α-cristobalite SiO₂(101) surface with 4.9 single silanol groups per nm², band of the Si-O stretch of OH bonded to Si (mixed with the motion of the slab's own bonds; bend of OH bonded to Si; the higher in wavenumber of 2 such; 6 modes per cell) at the reacting site after the step Hf-O-H* + HfCl4 → Hf-O-HfCl3* + HCl (earlier: HfCl4 binds at O-H and loses Cl as HCl, then H2O replaces the grafted group's Cl with OH, releasing HCl (three times)), cell covering 1.6 square nanometres
functional: DFT-PBEsol
remark: not checked against measurements; the product may have lower forms
infrared intensity (per cell, field normal to the surface): 100 km/mol